{"compound": "PbSe(100)/Ca4As2O(001) heterointerface", "method": "r2SCAN+rVV10 with HSE06 band edges", "remark": "this method missed its lab check", "conduction band offset ΔEc (positive if lower in the substrate) [eV]": -1.01}
{"compound": "PbSe(100)/CaCl2(010) heterointerface", "method": "r2SCAN+rVV10 with HSE06 band edges", "remark": "this method missed its lab check", "conduction band offset ΔEc (positive if lower in the substrate) [eV]": -3.10}
{"compound": "LaInO3(001)/PtAs2(110) heterointerface", "method": "r2SCAN+rVV10 with HSE06 band edges", "remark": "this method missed its lab check", "conduction band offset ΔEc (positive if lower in the substrate) [eV]": 1.78}
{"compound": "K2PtS2(011)/PbS(100) heterointerface", "method": "r2SCAN+rVV10 with HSE06 band edges", "remark": "this method missed its lab check", "conduction band offset ΔEc (positive if lower in the substrate) [eV]": 1.80}
{"compound": "Bi2Se3O10(100)/GdAlO3(001) heterointerface", "method": "r2SCAN+rVV10 with HSE06 band edges", "remark": "4f levels left out; this method missed its lab check", "conduction band offset ΔEc (positive if lower in the substrate) [eV]": -2.93}
{"compound": "CaBr2(010)/PbTe(100) heterointerface", "method": "r2SCAN+rVV10 with HSE06 band edges", "remark": "this method missed its lab check", "conduction band offset ΔEc (positive if lower in the substrate) [eV]": 2.41}
{"compound": "HfS3(001)/monoclinic BiVO4(010) heterointerface", "method": "r2SCAN+rVV10 with HSE06 band edges", "remark": "this method missed its lab check", "conduction band offset ΔEc (positive if lower in the substrate) [eV]": 0.21}
{"compound": "BiInO3(100)/Ca3WO6(010) heterointerface", "method": "r2SCAN+rVV10 with HSE06 band edges", "remark": "this method missed its lab check", "conduction band offset ΔEc (positive if lower in the substrate) [eV]": 0.08}